DFT results

Task: estimate the PBEsol result for YMn2B2 (I4/mmm).
Answer: electronic density of states near the Fermi level (within about 0.4 eV) 0.739 states/eV per atom, spin polarization P close to the Fermi level 27.91 % and largest on-site spin moment 0.834 μ_B